First-principles data

clean vicinal Si(001)-2×1 with rebonded SB steps, reaction AsH3(g) → AsH2* + H* (dissociative adsorption) at the two atoms of the upper terrace's last dimer (bare Si and bare Si), periodic surface cell, 4.73 nm² by r²SCAN+rVV10 (remark: the steps were kept buckled, though a level form with spins is lower in some methods) -> length of the newly formed As-Si bond in the product 2.39 Å, length of the newly formed H-Si bond in the product 1.49 Å